DFT results

formula; symmetry; functional; result
rhombohedral neodymium protactinium oxide NdPaO4; #166; r2SCAN; volume per atom 13.8 Å3/atom
tetragonal vanadium aluminum germanide V2Al5Ge; #123; r2SCAN; "shear modulus μ 99 GPa; E 234 GPa"